First-principles data

According to r²SCAN, rhombohedral PbZnS₂O₈ (space group R-3, rhombohedral) has a r2SCAN-calculated gap in the absence of spin-orbit effects of 4.89 eV.

At the r²SCAN level, monoclinic Th₂NaK₃O₆ (space group C2/c, monoclinic) shows a r2SCAN-calculated gap in the absence of spin-orbit effects of 4.37 eV.

According to r²SCAN, monoclinic Na₃ScP₂O₈ (space group C2/m, monoclinic) has a r2SCAN-calculated gap in the absence of spin-orbit effects of 4.85 eV.

At the r²SCAN level, monoclinic C₁₇H₁₀N₄O₅ (space group C2/c, monoclinic) shows a r2SCAN-calculated gap in the absence of spin-orbit effects of 2.09 eV.